CuGaAl (space group F-43m) was studied in HISS, where its calculated band gap equals 0.0 eV.